Calculated properties

Within r²SCAN+U, MnSO₄ (space group #31) is found to have a C44 of 42.3 GPa, a C55 of 30.5 GPa and a C66 of 31.2 GPa. Mg3Nb6O11 (space group P-3m1) was studied in DFT (r2SCAN), where its C11 equals 340 GPa, its C12 equals 134 GPa, its C13 equals 123 GPa, its C33 equals 336 GPa, its C44 equals 82.1 GPa and its C14 equals 4.8 GPa. Within DFT (r2SCAN), Zn₆NbZr (space group #123) is found to have a C11 of 171 GPa, a C12 of 96.8 GPa, a C13 of 91.2 GPa, a C33 of 177 GPa, a C44 of 85.2 GPa and a C66 of 85.1 GPa. Pt₆IrFe (space group #139) was studied in DFT (r2SCAN), where its C11 equals 381 GPa, its C12 equals 231 GPa, its C13 equals 206 GPa, its C33 equals 379 GPa, its C44 equals 113 GPa and its C66 equals 155 GPa. Within r²SCAN+U, CrMg₁₄CaO₁₆ (space group #47) is found to have a C44 of 137 GPa, a C55 of 130 GPa and a C66 of 141 GPa. Within r²SCAN+rVV10, C₉H₁₀AsNO₄ (space group #2) is found to have a C45 of -2.7 GPa, a C46 of -1.3 GPa and a C56 of 5.2 GPa. La8CN3 (space group C2/m) was studied in r²SCAN+rVV10, where its C44 equals 2.4 GPa, its C55 equals 3.6 GPa, its C66 equals 30.7 GPa, its C15 equals -1.2 GPa, its C25 equals -1.4 GPa and its C35 equals -3.2 GPa. Within DFT (r2SCAN), orthorhombic NbBiO₄ is found to have a C44 of 40.5 GPa, a C55 of 18.7 GPa and a C66 of 26.5 GPa. Within DFT (r2SCAN), W₂LuCsO₈ (space group #13) is found to have a C11 of 50.1 GPa, a C12 of 31.9 GPa, a C13 of 7.4 GPa, a C22 of 157 GPa, a C23 of 41.2 GPa and a C33 of 111 GPa. Within DFT (r2SCAN), Al₄RhRu₃ (space group #139) is found to have a C11 of 393 GPa, a C12 of 122 GPa, a C13 of 144 GPa, a C33 of 372 GPa, a C44 of 131 GPa and a C66 of 113 GPa. Within DFT (r2SCAN), AuCu₂Ge₄ (space group #12) is found to have a C44 of 24.8 GPa, a C55 of 24.5 GPa, a C66 of 19.9 GPa, a C15 of 0.3 GPa, a C25 of -1.7 GPa and a C35 of -0.7 GPa. CuNiSr₂P₂ (space group #187) was studied in DFT (r2SCAN), where its C11 equals 163 GPa, its C12 equals 57.8 GPa, its C13 equals 38.0 GPa, its C33 equals 124 GPa and its C44 equals 42.4 GPa. Within DFT (r2SCAN), CaCuF5 (space group C2/c) is found to have a C11 of 167 GPa, a C12 of 15.9 GPa, a C13 of 57.9 GPa, a C22 of 133 GPa, a C23 of 49.5 GPa and a C33 of 123 GPa. Within r²SCAN+U, Mo₂MgLa₄O₁₂ (space group #2) is found to have a C24 of -10.8 GPa, a C25 of 9.8 GPa, a C26 of -2.3 GPa, a C34 of -2.3 GPa, a C35 of 5.2 GPa and a C36 of -0.7 GPa. MgMn2V4O12 (space group C2) was studied in r²SCAN+U, where its C46 equals -6.0 GPa. Within DFT (r2SCAN), Ga₆Pt₄Sr (space group #187) is found to have a C11 of 179 GPa, a C12 of 96.7 GPa, a C13 of 118 GPa, a C33 of 166 GPa and a C44 of 50.0 GPa. MoNbTa₄ (space group #12) was studied in DFT (r2SCAN), where its C44 equals 44.2 GPa, its C55 equals 58.8 GPa, its C66 equals 48.7 GPa, its C15 equals 10.8 GPa, its C25 equals 5.1 GPa and its C35 equals -14.2 GPa. K₃BP₂ (space group #15) was studied in r²SCAN+rVV10, where its C11 equals 38.1 GPa, its C12 equals 13.0 GPa, its C13 equals 18.4 GPa, its C22 equals 33.8 GPa, its C23 equals 14.7 GPa and its C33 equals 36.3 GPa. Within DFT (r2SCAN), PrIr2Ge2 (space group P4/nmm) is found to have a C11 of 236 GPa, a C12 of 133 GPa, a C13 of 128 GPa, a C33 of 254 GPa, a C44 of 67.3 GPa and a C66 of 51.0 GPa. Within r²SCAN+rVV10, TaTiTe₄ (space group #12) is found to have a C44 of 28.3 GPa, a C55 of 19.2 GPa, a C66 of 23.9 GPa, a C15 of -3.6 GPa, a C25 of -6.8 GPa and a C35 of -15.4 GPa. Al₅Ni₂Sr (space group #71) was studied in DFT (r2SCAN), where its C44 equals 49.8 GPa, its C55 equals 61.9 GPa and its C66 equals 80.7 GPa. SrZr5N7 (space group Cmcm) was studied in DFT (r2SCAN), where its C11 equals 412 GPa, its C12 equals 111 GPa, its C13 equals 109 GPa, its C22 equals 382 GPa, its C23 equals 129 GPa and its C33 equals 285 GPa. Na₂Rb₂SeS (space group #99) was studied in r²SCAN+rVV10, where its C11 equals 45.7 GPa, its C12 equals 8.2 GPa, its C13 equals 18.7 GPa, its C33 equals 37.3 GPa, its C44 equals 9.9 GPa and its C66 equals 16.6 GPa. AuNiLa₂ (space group #26) was studied in DFT (r2SCAN), where its C44 equals 9.5 GPa, its C55 equals 13.9 GPa and its C66 equals 19.4 GPa.